Calculated properties

| Formula | System | Theory | Remark | Nuclear quadrupole coupling constant C_Q of ⁷¹Ga [MHz] | Asymmetry parameter η of the electric field gradient tensor |
|---|---|---|---|---|---|
| InGaZnO4 (amorphous) | Ga atom (bonded to 5 O; 3.56 Å from the defect) at interstitial H (charge -1; as H on metal; nearest metals Zn at 1.6 Å, Zn at 1.7 Å, In at 3.2 Å, In at 3.2 Å and Ga at 3.3 Å) | r2SCAN meta-GGA | such values missed their lab check; a learned potential made the glass; usually not the lowest form at this charge | 13.8 | 0.25 |